Computed values

1. Cu3 I3 P4 S3 (space group #62): DFT-r2SCAN electronic permittivity by r2SCAN 5.82